Simulation summary

GGA-PBE gives KLaTi2O6 (Fm-3m) (on the lattice of KLaHf2O6) a mean nearest-neighbour distance of 2.235 Å and an average Ti-site bond length (6 nearest neighbors) of 2.064 Å. r²SCAN gives Pb3BiRb2 (R-3m, #166) (same cell size and shape as K2BiPb3) a mean nearest-neighbour distance of 3.521 Å and an average Rb-site bond length (16 nearest neighbors) of 3.980 Å. rev-vdW-DF2 predicts that ZnPbS2 (P-6m2, #187) (same cell size and shape as SnZnS2) has a mean nearest-neighbour distance of 2.451 Å and an average Pb-site bond length (3 nearest neighbors) of 2.679 Å. GGA-PBEsol predicts that Ca2TiGeN4 (I-4) (-3% biaxial strain in the (001) plane, other dimensions held) has a mean nearest-neighbour distance of 1.969 Å, a shortest Ti–neighbor distance in the first coordination shell of 1.887 Å and a maximum distance from Ti to its first-shell neighbors of 1.887 Å. GGA-PBEsol gives Ti2ZrHfSi8 (C222, #21) (applied [100]–[001] shear of +2.4%) a mean nearest-neighbour distance of 2.582 Å, a shortest Ti–neighbor distance in the first coordination shell of 2.604 Å and a maximum distance from Ti to its first-shell neighbors of 2.880 Å. GGA-PBEsol predicts that AlPd (Pm-3m, #221) (same cell size and shape as PdCu) has a mean nearest-neighbour distance of 2.571 Å and an average Al-site bond length (8 nearest neighbors) of 2.571 Å. GGA-PBEsol predicts that YbCa (Pmmn, #59) (-2.25% [100] uniaxial strain, lateral dimensions fixed) has a mean nearest-neighbour distance of 3.708 Å, a shortest Ca–neighbor distance in the first coordination shell of 3.708 Å and a maximum distance from Ca to its first-shell neighbors of 3.836 Å. GGA-PBE predicts that TiSiC2 (P63mc, #186) (same cell size and shape as ZrSiC2) has a mean nearest-neighbour distance of 2.006 Å and an average Ti-site bond length (4 nearest neighbors) of 2.107 Å. GGA-PBE predicts that BaAu4Sb2 (R-3m) (on the lattice of BaAu4As2) has a mean nearest-neighbour distance of 2.811 Å and an average Sb-site bond length (4 nearest neighbors) of 2.703 Å. GGA-PBE gives WIrO6 (P4/mmm) (+1% biaxial strain in the (100) plane, other dimensions held) a mean nearest-neighbour distance of 1.908 Å, a shortest Ir–neighbor distance in the first coordination shell of 1.907 Å and a maximum distance from Ir to its first-shell neighbors of 1.914 Å. GGA-PBE gives ordered HgS0.6Te0.4 (I-4m2, #119) (same cell size and shape as Cd5S3Te2) a mean nearest-neighbour distance of 2.668 Å and an average Hg-site bond length (4 nearest neighbors) of 2.690 Å. GGA-PBE gives Mn3FeSi4 (R3) (+2% uniaxial strain along [0001], other dimensions held) a mean nearest-neighbour distance of 2.288 Å, a shortest Fe–neighbor distance in the first coordination shell of 2.295 Å and a maximum distance from Fe to its first-shell neighbors of 2.780 Å. GGA-PBEsol predicts that an ultrathin sheet of ordered CuSe0.5Te0.5 has a mean nearest-neighbour distance of 2.428 Å, a vertical distance between the top and bottom atoms of 3.771 Å, a unit-cell parameter a of 3.724 Å and an average Cu-site bond length (7 nearest neighbors) of 2.514 Å. GGA-PBE gives ordered Hf0.2Zr0.8O2 (I4/m, #87) (+1.5% (100) biaxial strain, out-of-plane dimension fixed) a mean nearest-neighbour distance of 2.229 Å, a shortest O–neighbor distance in the first coordination shell of 2.225 Å and a maximum distance from O to its first-shell neighbors of 2.245 Å. PBE+D3(BJ) predicts that W3SnS5Se3 (P3m1) (-4.5% uniaxial strain along [11-20], other dimensions held) has a mean nearest-neighbour distance of 2.482 Å, a shortest W–neighbor distance in the first coordination shell of 2.403 Å and a maximum distance from W to its first-shell neighbors of 2.536 Å. GGA-PBEsol gives a sheet of SnZr2TeS2Se3 a mean nearest-neighbour distance of 2.630 Å, a vertical distance between the top and bottom atoms of 3.550 Å, a unit-cell parameter a of 3.694 Å, a cell length b of 19.74 Å and an average Zr-site bond length (6 nearest neighbors) of 2.692 Å. GGA-PBE gives CrMo2TiB4 (Amm2, #38) (+2% (100) biaxial strain, out-of-plane dimension fixed) a mean nearest-neighbour distance of 2.062 Å, a shortest Mo–neighbor distance in the first coordination shell of 2.308 Å and a maximum distance from Mo to its first-shell neighbors of 2.477 Å. GGA-PBE gives TiSrO3 (Imma, #74) (-2.4% (001) biaxial strain, out-of-plane dimension fixed) a mean nearest-neighbour distance of 2.067 Å, a shortest Ti–neighbor distance in the first coordination shell of 1.933 Å and a maximum distance from Ti to its first-shell neighbors of 1.954 Å. GGA-PBE gives NbZrPb2O6 (Fm-3m, #225) (applied [110]–[001] shear of +2.25%) a mean nearest-neighbour distance of 2.189 Å, a shortest Pb–neighbor distance in the first coordination shell of 2.817 Å and a maximum distance from Pb to its first-shell neighbors of 3.021 Å. GGA-PBE predicts that VSe (P63/mmc, #194) (same cell size and shape as NiSe) has a mean nearest-neighbour distance of 2.505 Å and an average V-site bond length (8 nearest neighbors) of 2.532 Å. GGA-PBEsol gives Sn5SiGe6 (P3m1, #156) (+3% (11-20) biaxial strain, out-of-plane dimension fixed) a mean nearest-neighbour distance of 2.604 Å, a shortest Si–neighbor distance in the first coordination shell of 2.572 Å and a maximum distance from Si to its first-shell neighbors of 2.652 Å. GGA-PBEsol predicts that CuAu-ordered Al0.5In0.5As (P-4m2, #115) (+2.4% (001) biaxial strain, out-of-plane dimension fixed) has a mean nearest-neighbour distance of 2.554 Å, a shortest As–neighbor distance in the first coordination shell of 2.520 Å and a maximum distance from As to its first-shell neighbors of 2.657 Å. GGA-PBEsol gives an ultrathin sheet of Sn3S4Se2 a mean nearest-neighbour distance of 2.600 Å, a vertical distance between the top and bottom atoms of 3.109 Å, a unit-cell parameter a of 3.699 Å, a cell length b of 19.20 Å and an average Sn-site bond length (6 nearest neighbors) of 2.617 Å. GGA-PBE predicts that M'-TaYO4 (P2/c, #13) (+2% [010] uniaxial strain, lateral dimensions fixed) has a mean nearest-neighbour distance of 1.994 Å, a shortest O–neighbor distance in the first coordination shell of 1.890 Å and a maximum distance from O to its first-shell neighbors of 2.010 Å. GGA-PBEsol gives NiCo2Mo2 (I4/mmm, #139) (+2.25% (110) biaxial strain, out-of-plane dimension fixed) a mean nearest-neighbour distance of 2.524 Å, a shortest Mo–neighbor distance in the first coordination shell of 2.612 Å and a maximum distance from Mo to its first-shell neighbors of 2.641 Å. GGA-PBEsol gives SnIn5 (C2/m, #12) (+1.5% (010) biaxial strain, out-of-plane dimension fixed) a mean nearest-neighbour distance of 3.298 Å, a shortest In–neighbor distance in the first coordination shell of 3.295 Å and a maximum distance from In to its first-shell neighbors of 3.490 Å. GGA-PBEsol predicts that CrN (I4/mmm, #139) (+1% (001) biaxial strain, out-of-plane dimension fixed) has a mean nearest-neighbour distance of 2.030 Å, a shortest Cr–neighbor distance in the first coordination shell of 2.030 Å and a maximum distance from Cr to its first-shell neighbors of 2.060 Å. GGA-PBE predicts that Pb2LaTaO6 (R-3) (on the lattice of Ba2LaTaO6) has a mean nearest-neighbour distance of 2.193 Å and an average Pb-site bond length (3 nearest neighbors) of 2.618 Å. PBE+D3(BJ) predicts that VInSe4 (P2/m, #10) (applied [001]–[010] shear of +1.5%) has a mean nearest-neighbour distance of 2.525 Å, a shortest V–neighbor distance in the first coordination shell of 2.480 Å and a maximum distance from V to its first-shell neighbors of 2.500 Å. GGA-PBE predicts that PdTiSi2 (Pmn21, #31) (+3% [100] uniaxial strain, lateral dimensions fixed) has a mean nearest-neighbour distance of 2.571 Å, a shortest Ti–neighbor distance in the first coordination shell of 2.617 Å and a maximum distance from Ti to its first-shell neighbors of 3.392 Å. r²SCAN predicts that monoclinic TaLaO4 (P21/c, #14) (+1% [010] uniaxial strain, lateral dimensions fixed) has a mean nearest-neighbour distance of 2.035 Å, a shortest O–neighbor distance in the first coordination shell of 1.924 Å and a maximum distance from O to its first-shell neighbors of 2.055 Å. GGA-PBEsol gives a sheet of VCrCl6 (+3% biaxial strain in its plane) a mean nearest-neighbour distance of 2.345 Å, a vertical distance between the top and bottom atoms of 2.628 Å, a shortest Cr–neighbor distance in the first coordination shell of 2.342 Å and a maximum distance from Cr to its first-shell neighbors of 2.342 Å.